DFT results

crystal & space group & case & method & remark & result \\
\hline
4H-silicon carbide & - & interstitial hydrogen (H$_\text{i}$), lowest-energy structure taken separately for each charge & DFT-HSE06 & not checked against measurements & lowest principal value of the elastic dipole (positive if it expands the crystal) (charge -1, Fermi level at the valence band top) 2.2 eV; middle principal value of the elastic dipole (positive if it expands the crystal) (charge -1, Fermi level at the valence band top) 2.2 eV; highest principal value of the elastic dipole (positive if it expands the crystal) (charge -1, Fermi level at the valence band top) 7.0 eV \\
β-silicon nitride & - & interstitial silver (Ag$_\text{i}$), minimum-energy geometry along the jump path & DFT-r2SCAN & not checked against measurements & lowest principal value of the elastic dipole (positive if it expands the crystal) (charge +1, Fermi level at the valence band top) 1.7 eV; middle principal value of the elastic dipole (positive if it expands the crystal) (charge +1, Fermi level at the valence band top) 8.8 eV; highest principal value of the elastic dipole (positive if it expands the crystal) (charge +1, Fermi level at the valence band top) 8.8 eV \\
ordered Hf$_{0.5}$Zr$_{0.5}$O$_{2}$ & Pc & interstitial silver (Ag$_\text{i}$), ordered phase of the alloy, lowest-energy point on the hopping path & DFT-HSE06 & a rival form or path lies close; the supercell may bias an open shell's anisotropy; not checked against measurements & lowest principal value of the elastic dipole (positive if it expands the crystal) (charge +2, Fermi level at the valence band top) 19.9 eV; middle principal value of the elastic dipole (positive if it expands the crystal) (charge +2, Fermi level at the valence band top) 22.5 eV; highest principal value of the elastic dipole (positive if it expands the crystal) (charge +2, Fermi level at the valence band top) 33.3 eV \\
wurtzite AlN & P63mc & interstitial H, in the lowest form on its migration path & DFT-PBEsol & not checked against measurements & lowest principal value of the elastic dipole (positive if it expands the crystal) (charge -1, Fermi level at the valence band top) 1.7 eV; middle principal value of the elastic dipole (positive if it expands the crystal) (charge -1, Fermi level at the valence band top) 6.5 eV; highest principal value of the elastic dipole (positive if it expands the crystal) (charge -1, Fermi level at the valence band top) 6.5 eV \\
A-lanthanum oxide & - & aluminum substituting for lanthanum (AlLa), lowest-energy structure taken separately for each charge & DD-r2SCAN & the supercell may bias an open shell's anisotropy; not checked against measurements & lowest principal value of the elastic dipole (positive if it expands the crystal) (charge +1, Fermi level at the valence band top) -11.8 eV; middle principal value of the elastic dipole (positive if it expands the crystal) (charge +1, Fermi level at the valence band top) -9.4 eV; highest principal value of the elastic dipole (positive if it expands the crystal) (charge +1, Fermi level at the valence band top) 1.9 eV \\
ZB indium phosphide & - & interstitial oxygen (O$_\text{i}$), lowest-energy structure taken separately for each charge & DFT-r2SCAN & - & lowest principal value of the elastic dipole (positive if it expands the crystal) (charge 0) 2.9 eV; middle principal value of the elastic dipole (positive if it expands the crystal) (charge 0) 3.1 eV; highest principal value of the elastic dipole (positive if it expands the crystal) (charge 0) 11.7 eV \\
rock-salt magnesium oxide & - & sulfur substituting for oxygen (SO), lowest-energy structure taken separately for each charge & DFT-r2SCAN & not checked against measurements & lowest principal value of the elastic dipole (positive if it expands the crystal) (charge +2, Fermi level at the valence band top) 12.2 eV; middle principal value of the elastic dipole (positive if it expands the crystal) (charge +2, Fermi level at the valence band top) 21.3 eV; highest principal value of the elastic dipole (positive if it expands the crystal) (charge +2, Fermi level at the valence band top) 33.4 eV \\
diamond-cubic germanium & - & phosphorus–fluorine complex (P$_\text{Ge}$–F$_\text{i}$), lowest-energy structure taken separately for each charge & DD-r2SCAN & - & lowest principal value of the elastic dipole (positive if it expands the crystal) (charge 0) 1.3 eV; middle principal value of the elastic dipole (positive if it expands the crystal) (charge 0) 1.3 eV; highest principal value of the elastic dipole (positive if it expands the crystal) (charge 0) 2.2 eV \\
hexagonal gallium nitride & - & antimony substituting for nitrogen (SbN), lowest-energy structure taken separately for each charge & DD-r2SCAN & not checked against measurements & lowest principal value of the elastic dipole (positive if it expands the crystal) (charge +1, Fermi level at the valence band top) 26.2 eV; middle principal value of the elastic dipole (positive if it expands the crystal) (charge +1, Fermi level at the valence band top) 31.9 eV; highest principal value of the elastic dipole (positive if it expands the crystal) (charge +1, Fermi level at the valence band top) 32.7 eV \\
L12 scandium trialuminide & Pm-3m & cadmium substituting for aluminum (CdAl) & RPBE & not checked against measurements & lowest principal value of the elastic dipole (positive if it expands the crystal) 2.7 eV; middle principal value of the elastic dipole (positive if it expands the crystal) 3.6 eV; highest principal value of the elastic dipole (positive if it expands the crystal) 3.6 eV \\
monoclinic hafnium oxide & P2$_{1}$/c & mercury substituting for hafnium (HgHf), lowest-energy structure taken separately for each charge & DD-r2SCAN & not checked against measurements & lowest principal value of the elastic dipole (positive if it expands the crystal) (charge 0) 6.2 eV; middle principal value of the elastic dipole (positive if it expands the crystal) (charge 0) 15.5 eV; highest principal value of the elastic dipole (positive if it expands the crystal) (charge 0) 18.7 eV \\
cubic yttrium oxide & - & oxygen self-interstitial (O$_\text{i}$), lowest-energy structure taken separately for each charge & DD-r2SCAN & not checked against measurements & lowest principal value of the elastic dipole (positive if it expands the crystal) (charge -2, Fermi level at the valence band top) 8.5 eV; middle principal value of the elastic dipole (positive if it expands the crystal) (charge -2, Fermi level at the valence band top) 11.5 eV; highest principal value of the elastic dipole (positive if it expands the crystal) (charge -2, Fermi level at the valence band top) 11.5 eV \\
fcc copper & - & zinc–vacancy complex (ZnCu–VCu), minimum-energy geometry along the jump path & RPBE & a rival form or path lies close; the same calculation in PBEsol missed its lab check & lowest principal value of the elastic dipole (positive if it expands the crystal) -1.8 eV; middle principal value of the elastic dipole (positive if it expands the crystal) -1.6 eV; highest principal value of the elastic dipole (positive if it expands the crystal) -1.2 eV \\
β-Ga2O3 & C2/m & interstitial H next to interstitial H, in its lowest form at each charge & DFT-HSE06 & not checked against measurements & lowest principal value of the elastic dipole (positive if it expands the crystal) (charge 0) 5.5 eV; middle principal value of the elastic dipole (positive if it expands the crystal) (charge 0) 6.6 eV; highest principal value of the elastic dipole (positive if it expands the crystal) (charge 0) 9.8 eV \\
diamond cubic silicon & Fd-3m & zinc–lithium complex (Zn$_\text{Si}$–Li$_\text{i}$), lowest-energy structure taken separately for each charge & DFT-HSE06 & - & lowest principal value of the elastic dipole (positive if it expands the crystal) (charge -1, Fermi level at the valence band top) 4.1 eV; middle principal value of the elastic dipole (positive if it expands the crystal) (charge -1, Fermi level at the valence band top) 4.1 eV; highest principal value of the elastic dipole (positive if it expands the crystal) (charge -1, Fermi level at the valence band top) 5.6 eV \\
anatase TiO2 & I41/amd & Sb on Ti's site, in its lowest form at each charge & DD-r2SCAN & not checked against measurements & lowest principal value of the elastic dipole (positive if it expands the crystal) (charge +1, Fermi level at the valence band top) 6.2 eV; middle principal value of the elastic dipole (positive if it expands the crystal) (charge +1, Fermi level at the valence band top) 6.2 eV; highest principal value of the elastic dipole (positive if it expands the crystal) (charge +1, Fermi level at the valence band top) 7.1 eV \\
wurtzite zinc oxide & P6$_{3}$mc & zinc self-interstitial (Zn$_\text{i}$), lowest-energy structure taken separately for each charge & DFT-r2SCAN & not checked against measurements & lowest principal value of the elastic dipole (positive if it expands the crystal) (charge +2, Fermi level at the valence band top) 11.0 eV; middle principal value of the elastic dipole (positive if it expands the crystal) (charge +2, Fermi level at the valence band top) 14.9 eV; highest principal value of the elastic dipole (positive if it expands the crystal) (charge +2, Fermi level at the valence band top) 14.9 eV \\
diamond (carbon) & - & substitutional copper (CuC), lowest-energy structure taken separately for each charge & DFT-HSE06 & - & lowest principal value of the elastic dipole (positive if it expands the crystal) (charge -1, Fermi level at the valence band top) 21.7 eV; middle principal value of the elastic dipole (positive if it expands the crystal) (charge -1, Fermi level at the valence band top) 22.1 eV; highest principal value of the elastic dipole (positive if it expands the crystal) (charge -1, Fermi level at the valence band top) 36.9 eV \\
fluorite-type cobalt disilicide & - & gallium–vacancy complex (GaCo–VCo), minimum-energy geometry along the jump path & RPBE & not checked against measurements & lowest principal value of the elastic dipole (positive if it expands the crystal) 4.4 eV; middle principal value of the elastic dipole (positive if it expands the crystal) 6.8 eV; highest principal value of the elastic dipole (positive if it expands the crystal) 7.5 eV \\
MnP-type NiSi & Pnma & interstitial C, in the lowest form on its migration path & DFT-r2SCAN & a rival form or path lies close; not checked against measurements & lowest principal value of the elastic dipole (positive if it expands the crystal) 3.2 eV; middle principal value of the elastic dipole (positive if it expands the crystal) 7.9 eV; highest principal value of the elastic dipole (positive if it expands the crystal) 20.0 eV \\
C54 titanium disilicide & Fddd & tantalum substituting for titanium (TaTi) & DFT-r2SCAN & not checked against measurements & lowest principal value of the elastic dipole (positive if it expands the crystal) 0.7 eV; middle principal value of the elastic dipole (positive if it expands the crystal) 0.9 eV; highest principal value of the elastic dipole (positive if it expands the crystal) 1.5 eV \\
IGZO & P2/m & interstitial nitrogen (N$_\text{i}$), ordered cation distribution, stable (not metastable) configuration for each charge state & DFT-r2SCAN & the supercell may bias an open shell's anisotropy; not checked against measurements & lowest principal value of the elastic dipole (positive if it expands the crystal) (charge +2, Fermi level at the valence band top) 7.6 eV; middle principal value of the elastic dipole (positive if it expands the crystal) (charge +2, Fermi level at the valence band top) 18.7 eV; highest principal value of the elastic dipole (positive if it expands the crystal) (charge +2, Fermi level at the valence band top) 27.1 eV \\
monoclinic ZrO2 & P21/c & vacancy of Zr next to interstitial H, in its lowest form at each charge & DD-r2SCAN & not checked against measurements & lowest principal value of the elastic dipole (positive if it expands the crystal) (charge -3, Fermi level at the valence band top) 2.4 eV; middle principal value of the elastic dipole (positive if it expands the crystal) (charge -3, Fermi level at the valence band top) 4.1 eV; highest principal value of the elastic dipole (positive if it expands the crystal) (charge -3, Fermi level at the valence band top) 16.8 eV \\
fcc rhodium & - & magnesium–vacancy complex (MgRh–VRh), minimum-energy geometry along the jump path & RPBE & the same calculation in PBEsol missed its lab check & lowest principal value of the elastic dipole (positive if it expands the crystal) -4.8 eV; middle principal value of the elastic dipole (positive if it expands the crystal) -3.4 eV; highest principal value of the elastic dipole (positive if it expands the crystal) -1.7 eV \\
Cu2O & Pn-3m & Zn on Cu's site, in its lowest form at each charge & DFT-r2SCAN & not checked against measurements & lowest principal value of the elastic dipole (positive if it expands the crystal) (charge -1, Fermi level at the valence band top) 1.5 eV; middle principal value of the elastic dipole (positive if it expands the crystal) (charge -1, Fermi level at the valence band top) 2.1 eV; highest principal value of the elastic dipole (positive if it expands the crystal) (charge -1, Fermi level at the valence band top) 3.5 eV \\
zinc-blende GaAs & F-43m & Cu on Ga's site next to O on As's site, in its lowest form at each charge & DFT-r2SCAN & - & lowest principal value of the elastic dipole (positive if it expands the crystal) (charge 0) -15.8 eV; middle principal value of the elastic dipole (positive if it expands the crystal) (charge 0) -9.7 eV; highest principal value of the elastic dipole (positive if it expands the crystal) (charge 0) -1.8 eV \\
zinc-blende AlAs & F-43m & vacancy of Al next to a vacancy of As, in its lowest form at each charge & DD-r2SCAN & not checked against measurements & lowest principal value of the elastic dipole (positive if it expands the crystal) (charge -2, Fermi level at the valence band top) -14.0 eV; middle principal value of the elastic dipole (positive if it expands the crystal) (charge -2, Fermi level at the valence band top) -14.0 eV; highest principal value of the elastic dipole (positive if it expands the crystal) (charge -2, Fermi level at the valence band top) -8.9 eV \\
cubic indium oxide & - & nickel substituting for indium (NiIn), lowest-energy structure taken separately for each charge & DD-r2SCAN & the supercell may bias an open shell's anisotropy; not checked against measurements & lowest principal value of the elastic dipole (positive if it expands the crystal) (charge 0) -14.2 eV; middle principal value of the elastic dipole (positive if it expands the crystal) (charge 0) -10.1 eV; highest principal value of the elastic dipole (positive if it expands the crystal) (charge 0) -8.0 eV \\
sinoite (disilicon dinitride oxide) & - & interstitial hydrogen (H$_\text{i}$), minimum-energy geometry along the jump path & DFT-HSE06 & a rival form or path lies close; not checked against measurements & lowest principal value of the elastic dipole (positive if it expands the crystal) (charge +1, Fermi level at the valence band top) -4.4 eV; middle principal value of the elastic dipole (positive if it expands the crystal) (charge +1, Fermi level at the valence band top) -2.9 eV; highest principal value of the elastic dipole (positive if it expands the crystal) (charge +1, Fermi level at the valence band top) -1.8 eV \\
hcp Ru & P63/mmc & Mn on Ru's site next to a vacancy of Ru, in the lowest form on its migration path & DFT-r2SCAN & a rival form or path lies close; the same calculation in PBEsol missed its lab check & lowest principal value of the elastic dipole (positive if it expands the crystal) -9.3 eV; middle principal value of the elastic dipole (positive if it expands the crystal) -9.2 eV; highest principal value of the elastic dipole (positive if it expands the crystal) -6.7 eV \\
alpha-quartz silica & P3$_{2}$21 & arsenic–fluorine complex (AsSi–FO), lowest-energy structure taken separately for each charge & DFT-r2SCAN & not checked against measurements & lowest principal value of the elastic dipole (positive if it expands the crystal) (charge 0) 2.7 eV; middle principal value of the elastic dipole (positive if it expands the crystal) (charge 0) 6.7 eV; highest principal value of the elastic dipole (positive if it expands the crystal) (charge 0) 9.1 eV \\
WC-type tantalum nitride & - & magnesium substituting for tantalum (MgTa) & DFT-PBEsol & not checked against measurements & lowest principal value of the elastic dipole (positive if it expands the crystal) -5.9 eV; middle principal value of the elastic dipole (positive if it expands the crystal) 1.5 eV; highest principal value of the elastic dipole (positive if it expands the crystal) 1.5 eV \\